{"compound": "Y3VO6", "space_group": "Cmc21", "method": "r2SCAN+U", "O₂ evolution overvoltage [V]": 2.71, "free energy change from *OH to *O [eV]": -0.37, "Gibbs free energy of OH adsorption [eV]": -2.03, "distance of the descriptor ΔG(*O) − ΔG(*OH) from 1.6 eV [eV]": 1.97}
{"compound": "Li5Mn2Fe3O10", "space_group": "C2/c", "system": "face: (0 1 0)", "method": "r2SCAN+U", "O₂ evolution overvoltage [V]": 0.80, "free energy change from *OH to *O [eV]": 2.03, "Gibbs free energy of OH adsorption [eV]": 0.75}
{"compound": "trirutile Cr2WO6", "system": "u: Cr 3", "method": "r2SCAN+U with 3 eV on Cr", "O₂ evolution overvoltage [V]": 0.51, "free energy change from *OH to *O [eV]": 1.74, "Gibbs free energy of OH adsorption [eV]": 1.49}
{"compound": "CoPt3O6", "space_group": "Cmmm", "system": "u: Co 4.5", "method": "r2SCAN+U with 4.5 eV on Co", "O₂ evolution overvoltage [V]": 0.79, "free energy change from *OH to *O [eV]": 2.02, "Gibbs free energy of OH adsorption [eV]": 0.55}